Computed values

NbTb₃O₇ (Amm2)
functional: DFT (PBE)
ΔHf: -3.30 eV atom⁻¹

double perovskite AlNaK₂H₆
functional: G0W0@r²SCAN
minimum vertical band gap from one-shot GW with spin-orbit coupling: 5.61 eV
calculated ΔEg (direct minus fundamental, SOC-corrected G0W0): 0.43 eV

NiMg₃As₂ (P3̄m1)
functional: r2SCAN meta-GGA
ΔHf: -0.28 eV atom⁻¹

LuB₃O₆ (Ibam)
functional: G0W0@r²SCAN
minimum direct G0W0 band gap (r2SCAN starting point): 8.49 eV
minimum direct gap minus fundamental gap from G0W0 on top of r2SCAN: 0.48 eV

Cu₅Sr₃O₁₀ (P1̄)
functional: r2SCAN meta-GGA
largest local moment: 0.53 μB
saturation magnetic polarisation Js: 0.00 T
unsigned degree of spin polarisation at EF: 0.0 %
E(lowest non-FM order) − E(FM): -7 meV per magnetic atom

LiV₂O₄H (P2₁/m)
functional: r²SCAN+U+rVV10
largest local moment: 1.48 μB
saturation magnetic polarisation Js: 0.00 T
E(lowest non-FM order) − E(FM): -2 meV per magnetic atom

FeCoB2 (P21/m)
functional: r2SCAN meta-GGA
average volume per atom: 7.8 Å3/atom

Ag₄Ti₇ (I4/mmm)
functional: r2SCAN meta-GGA
average volume per atom: 17.1 Å3/atom